Task: estimate the rev-vdW-DF2 result for SiH2OC(CH3)(CHC(CH3)(O))* → acac* + SiH2* on the Ru/Si-terminated (110) surface of CsCl-type RuSi (acac: acetylacetonate) (remark: not checked against measurements).
Answer: reaction energy for separately adsorbed reactants and products 0.67 eV

Q: What does ωB97M-V//r2SCAN+rVV10 give for the ligand transfer F* + GeCl4 → Cl* + GeFCl3, which hands Cl to a top Hf atom (originally bonded to 5 F and 3 O) on fluorinated monoclinic HfO2(-111), with 18.3 F per nm² (1.31 nm² cell) (remark: not checked against measurements; other bonds change too; the product has a lower form; the starting site has a lower form; the surface is metastable, as it has a lower form)?
A: The net reaction energy including product desorption, relative to the separated reactants is 1.32 eV and the reaction energy of the product desorption step is 1.25 eV.

Task: estimate the r2SCAN+rVV10//rev-vdW-DF2 result for the reaction Cu(hfac)* → Cu(CF3C(O)CC(CF3)O)* + H* on Cu(111) (hfac: hexafluoroacetylacetonate) (remark: this method puts whole depositions too far uphill).
Answer: reaction energy for separately adsorbed reactants and products 0.53 eV

Q: What does optB88-vdW//rev-vdW-DF2 give for the reaction Ru(EtCp)(dmpd)* + O* → Ru(EtCp)* + CH3C(CH2)CHC(CH2)(CH3)O* on Ru(10-15) (dmpd: 2,4-dimethylpentadienyl) (remark: this method puts whole depositions too far uphill)?
A: The reaction energy for separately adsorbed reactants and products is -0.47 eV.

Q: What does optB88-vdW//rev-vdW-DF2 give for the reaction CuCl* → Cu* + Cl* on Al-terminated θ-CuAl2(001) precovered with 4.1 CH3 per nm² (cell cross-section 1.46 nm^2) (remark: this method puts whole depositions too far uphill; the surface itself rearranges; an adsorbed state may be short-lived; it may split as it lands; an adsorbed atom has sunk below the surface)?
A: The reaction energy for separately adsorbed reactants and products is -0.60 eV.

Q: What does RPBE//rev-vdW-DF2 give for the reaction CHOH* → CH* + OH* on Ir(111) precovered with 7.8 CH per nm² (cell cross-section 1.03 nm^2) (remark: not checked against measurements)?
A: The reaction energy for separately adsorbed reactants and products is 0.11 eV.

Q: What does rev-vdW-DF2 give for the reaction Rh(acac)* + H* → Rh* + Hacac* on Rh(211) (Hacac: acetylacetone (enol), acac: acetylacetonate) (remark: this method puts whole depositions too far uphill)?
A: The reaction energy for separately adsorbed reactants and products is 0.27 eV.

Task: estimate the optB88-vdW//rev-vdW-DF2 result for the reaction Si2H6* + Br* → SiH3SiH2* + HBr* on the W(110) surface (remark: not checked against measurements; an adsorbate has partly split).
Answer: reaction energy for separately adsorbed reactants and products 2.16 eV

Q: What does rev-vdW-DF2//r2SCAN+rVV10 give for the reaction SiMe2(tBu)(NMe2) → C8H20NSi* + H* (by C-H scission, with the H going to the surface's N; SiMe2(tBu)(NMe2) = (tert-butyl)(dimethylamino)dimethylsilane) on pristine (100) surface of TiN (simulation cell cross-section 1.16 nm²) (remark: not checked against measurements)?
A: The reaction energy to the adsorbed products, relative to the separated reactants is 0.11 eV.

Q: What does RPBE//rev-vdW-DF2 give for the reaction CCCHCHCC* + O* → CCCHCCC* + OH* on Mo(321) (remark: not checked against measurements)?
A: The reaction energy for separately adsorbed reactants and products is 0.89 eV.

Q: What does rev-vdW-DF2 on r2SCAN+rVV10 geometries give for the reaction Si-C + NH3 → Si-NH2 + H-C of one molecule with one Si-C bond in amorphous SiBCN with 8% H (modelled as Si28B24N54C8H10) (mean over 3 typical bonds) (remark: the same calculation in r2SCAN+rVV10 missed its lab check on reaction energies; the glass is a bond-switching model; this glass's gap and easiest reactions may be those of defects; many such bonds gave no path; at some sites the attacked bond doesn't fully break)?
A: The energy change on reaction, starting from the free gas and the gas-free glass (negative when favoured) is 3.13 eV.

Q: What does RPBE//rev-vdW-DF2 give for the reaction MoOCl* → MoCl* + O* on Si-terminated Mo3Si(110) (remark: this method puts whole depositions too far uphill)?
A: The reaction energy for separately adsorbed reactants and products is 0.29 eV.

Task: estimate the RPBE//rev-vdW-DF2 result for CNH* dissociation to CN* and H* on the Mo/N termination of β-Mo2N(001) (remark: not checked against measurements; the program warned about an electronic state).
Answer: reaction energy for separately adsorbed reactants and products -0.19 eV

Task: estimate the r2SCAN+rVV10 result for the etch step *NiCl + *Cl → NiCl2(g) (the Ni is an adatom, and takes Cl from the terrace) on Cl-covered NiAl(110) (6.5 Cl/nm² on the terrace) (0.92 nm^2 surface supercell) (remark: not checked against measurements; the open-shell product is less sure).
Answer: reaction energy including product desorption 2.73 eV

Task: estimate the r2SCAN+rVV10 result for the etch step (*Ge)2SiCl2 → the surface without it + SiCl2(g) (SiCl2 leaving; once the site has reacted with 1 Cl2; Ge in place of three of the site's Si neighbours) on dimer-reconstructed Si(100)-(2×1) surface with each dimer atom capped by one Cl (1.18 nm^2 surface supercell) (remark: this method missed its lab check on desorption; includes the strain of a crowded layer).
Answer: reaction energy including product desorption 1.33 eV and reaction energy of the product desorption step 0.26 eV

Q: What does HSE06-D3(BJ)//r2SCAN+rVV10 give for the reaction AsH3 → AsH2* + H* on bare Si0.5Ge0.5(100) in the p(2×2) buckled-dimer reconstruction (simulation cell cross-section 1.22 nm²) (remark: not checked against measurements; one random arrangement of the alloy)?
A: The reaction energy to the adsorbed products, relative to the separated reactants is -1.87 eV.